First-principles data

When ordered Hf0.75Zr0.25O2 (P-4m2) (+1.5% equibiaxial strain in (100)) is calculated with DFT (PBEsol), the calculated E_gap is 4.29 eV.